DFT results

We ran HSE06+BSE on GeH<sub>3</sub>Cl [Cmc2<sub>1</sub>] (ε<sub>biax</sub> = -2% in the (001) plane) and found that its binding energy of the lowest direct exciton is 1.454 eV, its energy of the lowest bright exciton is 4.793 eV and its refractive index at 589 nm with excitons is 1.807. We ran HSE06+BSE on ZnGeF6 [P-31c] and found that its binding energy of the lowest direct exciton is 1.481 eV, its reflectance at 589 nm is 4.879 % and its refractive index at 589 nm is 1.567.